Simulation summary

| Formula | Space group | System | Method | Remark | Surface energy γ [J/m2] |
|---|---|---|---|---|---|
| Y3Cu2Al7 | R-3m | (10-14) surface | r²SCAN | - | 1.49 |
| TiSn4O10 | P-421m | (100) surface | r²SCAN+rVV10 | - | 1.57 |
| (112)-oriented W4Ta5 surface | I4/mmm | - | r²SCAN | - | 3.14 |
| (001)-oriented CoCaN surface | P42/mmc | - | r²SCAN | - | 1.37 |
| Au3In | Pmmn | (001) surface | r²SCAN | - | 0.61 |
| (122)-oriented Al2Au3Cu4 surface | P-1 | - | r²SCAN | - | 1.20 |
| (012)-oriented NiBiTe surface | Pmn21 | no spin | GGA-PBEsol | - | 0.54 |
| (0001)-oriented Al2TaHf3C2 surface | P3m1 | - | r²SCAN | - | 2.08 |
| (01-12)-oriented Sr3GeN3 surface | R-3 | - | r²SCAN | - | 0.75 |
| Zr8Al | I4/mmm | (001) surface | r²SCAN | - | 1.63 |
| (011)-oriented Sn2P2Se6 surface | P21/c | - | r²SCAN+rVV10 | - | 0.22 |
| (30-1)-oriented Bi3PrSe6 surface | P21/m | - | r²SCAN+rVV10 | may be polar | 0.42 |
| (101)-oriented AlZn2AgO4 surface | I-42m | - | r²SCAN | - | 0.95 |
| (10-1)-oriented UMgPb2O6 surface | P21/c | - | r²SCAN | perhaps lowered by a distortion | 0.66 |
| Hf3ZrN2 | Pm | (111) surface | r²SCAN | - | 2.15 |
| (01-12)-oriented RhAgS2 surface | R-3m | - | r²SCAN+rVV10 | - | 0.79 |